orthorhombic Mn5Ru (Amm2) was studied in vdW-DF2, where its DOS near E_F (about ±0.2 eV) equals 1.465 states/eV per atom.